First-principles data

Formula; Space group; Theory; Result
PdPtSi; F-43m; PET-OMAD-S (machine-learned potential); "longitudinal speed of sound in a polycrystal 4.553 km/s; transverse speed of sound in a polycrystal 1.833 km/s; elastic Debye temperature 250.1 K"
Al3Zn2Sn; P4/mmm, no. 123; SOGGA; volume 17.2 Å³/atom